{"compound": "antipolar orthorhombic Pbca HfO2 with a strontium cation fraction of 3.12% and a compensating oxygen-vacancy concentration of 1.56% of O sites", "system": "clamped to the polar phase's (111) plane at +3% biaxial strain, in its own lowest orientation, one quasi-random Hf31SrO63 cell", "method": "r2SCAN+rVV10", "mean net Bader charge of Sr [e]": 1.61, "mean net Bader charge of Hf [e]": 2.73, "mean net Bader charge of O [e]": -1.37}
{"compound": "t-ZrO2:Sr (P42/nmc) with 6.25% Sr on the cation sublattice and 3.12% charge-compensating V_O on the O sublattice", "system": "clamped to the polar phase's (111) plane at +2% biaxial strain, in its own lowest orientation, one quasi-random Zr30Sr2O62 cell", "method": "r2SCAN+rVV10", "remark": "the tetragonal cell is distorted, and is tetragonal only on average", "mean net Bader charge of Sr [e]": 1.60, "mean net Bader charge of Zr [e]": 2.69, "mean net Bader charge of O [e]": -1.35}
{"compound": "polar orthorhombic (Pca21) ZrO2 with Sr on 6.25% of the cation sites and compensating vacancies on 3.12% of the O sites", "system": "stress-free, one quasi-random Zr30Sr2O62 cell", "method": "r2SCAN+rVV10", "mean net Bader charge of Sr [e]": 1.60, "mean net Bader charge of Zr [e]": 2.68, "mean net Bader charge of O [e]": -1.35}
{"compound": "tetragonal (P42/nmc) Hf0.5Zr0.5O2 with Sr on 6.25% of the cation sites and compensating vacancies on 3.12% of the O sites", "system": "stress-free, one quasi-random Hf15Zr15Sr2O62 cell", "method": "r2SCAN+rVV10", "remark": "the tetragonal cell is distorted, and is tetragonal only on average", "mean net Bader charge of Sr [e]": 1.60, "mean net Bader charge of Hf [e]": 2.73, "mean net Bader charge of Zr [e]": 2.69, "mean net Bader charge of O [e]": -1.36}
{"compound": "O-deficient, Sr-doped monoclinic ZrO2 (P21/c), 3.12% of cation sites holding Sr and 1.56% of O sites empty for charge neutrality", "system": "clamped to the polar phase's (111) plane at +2% biaxial strain, in its own lowest orientation, one quasi-random Zr31SrO63 cell", "method": "r2SCAN+rVV10", "mean net Bader charge of Sr [e]": 1.59, "mean net Bader charge of Zr [e]": 2.67, "mean net Bader charge of O [e]": -1.34}
{"compound": "O-deficient, Sr-doped monoclinic Hf0.5Zr0.5O2 (P21/c), 3.12% of cation sites holding Sr and 1.56% of O sites empty for charge neutrality", "system": "clamped to the polar phase's (111) plane at +2% biaxial strain, in its own lowest orientation, one quasi-random Zr16Hf15SrO63 cell", "method": "r2SCAN+rVV10", "mean net Bader charge of Sr [e]": 1.59, "mean net Bader charge of Hf [e]": 2.72, "mean net Bader charge of Zr [e]": 2.67, "mean net Bader charge of O [e]": -1.35}